Task: estimate the r2SCAN meta-GGA result for Al₃PAs₂ [#71].
Answer: D(E) averaged from about 0.2 eV below to about 0.2 eV above E_F 0.323 states/eV per atom

Task: estimate the AM05 result for RuB [P-6m2] (+1.6% uniaxial strain along [11-20]).
Answer: D(E) averaged from about 0.2 eV below to about 0.2 eV above E_F 0.299 states/eV per atom and mean carrier speed at the Fermi energy 6.266 10⁵ m/s

Q: What does DFT (PBEsol) give for Cs₂Eu₂PAs [#99] (cell parameters taken from Cs₂Ca₂PAs)?
A: The D(E) averaged from about 0.2 eV below to about 0.2 eV above E_F is 3.171 states/eV per atom, the degree of spin polarisation around E_F is 99.97 % and the highest spin moment of any atom is 6.608 μ_B.

Task: estimate the DFT (PBEsol) result for W₂Mo₂Ni [#1] (-1.5% (001) biaxial strain) (remark: doubtful: it relaxed to a cell whose proportions differ from the given one's by over 8%).
Answer: D(E) averaged from about 0.2 eV below to about 0.2 eV above E_F 1.062 states/eV per atom, energy relative to the unstrained structure 6.210 meV per atom and mean in-plane stress σ_∥ (positive = tensile) -4.215 GPa

Task: estimate the DFT (PBEsol) result for TaNbSi3C5 [P3m1] (-2% uniaxial strain along [1-100]).
Answer: D(E) averaged from about 0.2 eV below to about 0.2 eV above E_F 0.366 states/eV per atom, energy relative to the unstrained structure 5.314 meV per atom and axial stress under uniaxial loading (tensile positive) -7.008 GPa

Q: What does r²SCAN+D3(BJ) give for D03 Cu₃Sn?
A: The D(E) averaged from about 0.2 eV below to about 0.2 eV above E_F is 0.203 states/eV per atom and the mean carrier speed at the Fermi energy is 12.92 10⁵ m/s.

Q: What does r2SCAN meta-GGA give for Sn4Si2TeSe [P-6m2]?
A: The D(E) averaged from about 0.2 eV below to about 0.2 eV above E_F is 0.359 states/eV per atom.

Q: What does BEEF-vdW give for CrRh₂Te₄ [#12] (-2% (100) biaxial strain)?
A: The D(E) averaged from about 0.2 eV below to about 0.2 eV above E_F is 0.646 states/eV per atom, the degree of spin polarisation around E_F is -6.90 % and the highest spin moment of any atom is 2.735 μ_B.

Q: What does HSE06 hybrid DFT give for PtMo2Se2Te4 [P-6m2] (-2% biaxial strain in the (0001) plane)?
A: The D(E) averaged from about 0.2 eV below to about 0.2 eV above E_F is 0.259 states/eV per atom.

Q: What does DFT-LDA give for Ru8Ag [I4/mmm]?
A: The D(E) averaged from about 0.2 eV below to about 0.2 eV above E_F is 0.896 states/eV per atom.

Task: estimate the r2SCAN meta-GGA result for ScNiGa [#189] (cell parameters taken from ScPdGa).
Answer: D(E) averaged from about 0.2 eV below to about 0.2 eV above E_F 0.724 states/eV per atom

Q: What does HSE06 hybrid DFT give for WRu3CoSi5 [P4mm]?
A: The D(E) averaged from about 0.2 eV below to about 0.2 eV above E_F is 0.379 states/eV per atom.

Q: What does DFT (PBEsol) give for HgPbMn₂Te₄ [#12]?
A: The D(E) averaged from about 0.2 eV below to about 0.2 eV above E_F is 0.393 states/eV per atom, the degree of spin polarisation around E_F is 50.11 % and the highest spin moment of any atom is 3.684 μ_B.

Q: What does DFT (PBEsol) give for BiInSb₂Te₆ [#44] (+3.6% shear, axes [001] and [010])?
A: The D(E) averaged from about 0.2 eV below to about 0.2 eV above E_F is 0.460 states/eV per atom, the energy relative to the unstrained structure is 0.138 meV per atom and the shearing stress (τ) is 0.058 GPa.

Q: What does HSE06 hybrid DFT give for RhPt₅Ru₄ [#123] (remark: doubtful)?
A: The D(E) averaged from about 0.2 eV below to about 0.2 eV above E_F is 1.011 states/eV per atom.

Task: estimate the PBEsol+SOC result for Mn₂InGe [#123].
Answer: D(E) averaged from about 0.2 eV below to about 0.2 eV above E_F 0.608 states/eV per atom, highest spin moment of any atom 1.950 μ_B and largest absolute orbital contribution to an atom's magnetic moment 0.023 μ_B

Task: estimate the r2SCAN meta-GGA result for TiFeAs [P-62m].
Answer: D(E) averaged from about 0.2 eV below to about 0.2 eV above E_F 0.742 states/eV per atom

Task: estimate the SCAN result for SiPd2 [I4/mmm] (+1.12% shear strain between [100] and [001]).
Answer: D(E) averaged from about 0.2 eV below to about 0.2 eV above E_F 0.334 states/eV per atom

Task: estimate the WC result for Rb₂KAs [#194].
Answer: D(E) averaged from about 0.2 eV below to about 0.2 eV above E_F 0.601 states/eV per atom

Task: estimate the DFT (PBEsol) result for Zr₂Ta₂CN₃ [#44].
Answer: D(E) averaged from about 0.2 eV below to about 0.2 eV above E_F 0.463 states/eV per atom

Task: estimate the rev-vdW-DF2 result for AuGaSTe [#156].
Answer: D(E) averaged from about 0.2 eV below to about 0.2 eV above E_F 0.418 states/eV per atom

Q: What does mBEEF give for La2Zn2SiGe [P-6m2]?
A: The D(E) averaged from about 0.2 eV below to about 0.2 eV above E_F is 0.629 states/eV per atom.

Task: estimate the DFT (PBEsol) result for Ti₄O₅ [#87] (-2% (001) biaxial strain) (remark: doubtful).
Answer: D(E) averaged from about 0.2 eV below to about 0.2 eV above E_F 0.387 states/eV per atom

Q: What does M11-L give for ZnGeSb₂ [#160]?
A: The D(E) averaged from about 0.2 eV below to about 0.2 eV above E_F is 0.187 states/eV per atom and the mean carrier speed at the Fermi energy is 4.085 10⁵ m/s.